Formula, Case, Method, Result
adsorbed cyclo-C(CHCH3)CHCHCHCHCH on the (111) surface of molybdenum, -, rev-vdW-DF2, net Bader charge on the adsorbate -0.88 e; work function change on adsorption (one adsorbate per 1.2 nm²) -0.54 eV; highest harmonic wavenumber of the adsorbate 3093 cm-1
"HCOOH adsorbed on Ru(0001), with a full layer of H in fcc hollows", "coverage 0.99 per nm², intact", r²SCAN+rVV10, net Bader charge on the adsorbate -0.03 e; work function change on adsorption -0.20 eV